Task: estimate the r²SCAN result for MnNiAs [P-62m].
Answer: ρ_calc 7.63 g/cm3, decomposition energy ΔEd (compound minus competing phases) 18 meV atom⁻¹, E_coh per atom 3.98 eV per atom and electronic density of states at the Fermi level N(EF) 0.37 per eV per atom

Q: What does r²SCAN give for the (010) facet of orthorhombic BaZn2O3 [Pna21]?
A: The surface energy per unit area is 0.8 J/m^2.

Task: estimate the r²SCAN+rVV10 result for monoclinic Ge(SeO4)2 [C2/c].
Answer: ρ_calc 4.03 g/cm3, decomposition energy ΔEd (compound minus competing phases) 159 meV atom⁻¹ and E_coh per atom 3.75 eV per atom

Task: estimate the r²SCAN result for lanarkite-type Pb2O(SeO4).
Answer: magnetic moment 0.0 μ_B/atom

Task: estimate the r²SCAN+rVV10 result for monoclinic MgZr5N6 [C2/m].
Answer: ρ_calc 6.66 g/cm3, decomposition energy ΔEd (compound minus competing phases) 17 meV atom⁻¹, E_coh per atom 6.96 eV per atom and electronic density of states at the Fermi level N(EF) 0.26 per eV per atom

Q: What does Boltzmann equation in PET-MAD, on a structure that the potential relaxed and DFT didn't give for monoclinic Cs2GeTe4 [P21/c] (temperature: 300)?
A: The directionally averaged lattice contribution to the thermal conductivity at room temperature (MLFF + BTE) is 0.216 W/m-K, the highest principal lattice thermal conductivity at room temperature from the Peierls–Boltzmann equation with a machine-learned force field is 0.24 W/m-K, the Boltzmann-transport lattice thermal conductivity κl along the poorest-conducting direction at room temperature from a machine-learned force field is 0.19 W/m-K, the max-to-min anisotropy ratio of the phonon thermal conductivity at room temperature from BTE calculations with a machine-learned force field is 1.21, the orientation-averaged phonon thermal conductivity at room temperature excluding phonon-isotope scattering (BTE with MLIP force constants) is 0.22 W/m-K and the mode-averaged relative phonon linewidth ⟨Γ/ω⟩ (MLFF + BTE, 300 K) is 5.57 %.

Task: estimate the r²SCAN+rVV10 result for orthorhombic Hg4Te3S [Pmn21].
Answer: ΔHf -0.2 eV per atom

Task: estimate the r²SCAN result for chalcopyrite CdSnP2 [I-42d].
Answer: λ (r2SCAN, 0.05 holes/atom) 0.193, logarithmic average phonon frequency ω_log at 0.05 holes per atom in r2SCAN 13.2 meV, superconducting critical temperature Tc at a hole doping of 0.05 per atom (anisotropic theory, r2SCAN) 0.0 K and r2SCAN superconducting transition temperature at a doping of 0.05 holes per atom 0.0 K